Computed values

| formula | space group | theory | energy of mixing from ErNiSb and YNiSb in the F-43m structure [meV/atom] |
|---|---|---|---|
| yttrium erbium nickel antimonide YErNi$_2$Sb$_2$ | P-4m2 | PET-OMat-S (machine-learned potential) | 0.245 |